We ran mBJ on bridgmanite (MgSiO3) in Pnma (+0.75% uniaxial strain along [100]) and found that its calculated E_g (direct) is 7.246 eV. When unstrained MgSiO3 (enstatite, Pbca) is measured, the band gap is 8.8 eV (300 K, normal-incidence specular reflectance).